Formula & Space group & Functional & Result \\
\hline
NiPtF6 & No. 163 & r²SCAN+U & average phonon frequency of the Ni atoms 227 cm-1; average phonon frequency of the Pt atoms 199 cm-1; average phonon frequency of the F atoms 349 cm-1 \\
olivine Li2ZnBr4 & - & r2SCAN & average phonon frequency of the Li atoms 198 cm-1; average phonon frequency of the Zn atoms 148 cm-1; average phonon frequency of the Br atoms 99 cm-1 \\
CsLiSO3·2H2O & Cm & r2SCAN & average phonon frequency of the Cs atoms 55 cm-1; average phonon frequency of the Li atoms 421 cm-1; average phonon frequency of the H atoms 1699 cm-1; average phonon frequency of the S atoms 501 cm-1; average phonon frequency of the O atoms 400 cm-1 \\
SrPd3O4 & No. 223 & r2SCAN & average phonon frequency 315 cm-1; TD derived from the average phonon frequency 603 K; largest phonon band gap 61 cm-1; vibrational energy at 0 K 58.5 meV atom⁻¹; specific heat at constant volume at 298 K 0.342 J g⁻¹ K⁻¹ \\